Simulation summary

[LAK on r²SCAN geometries] amorphous InGaZnO4 quenched at 270 K/ps, O atom (bonded to 1 In, 1 Ga and 1 Zn at 1.80 to 2.07 Å), pristine structure from quench run 7 (remark: such values missed their lab check; a learned potential made the glass): nuclear quadrupole coupling constant C_Q of ¹⁷O = 4.56 MHz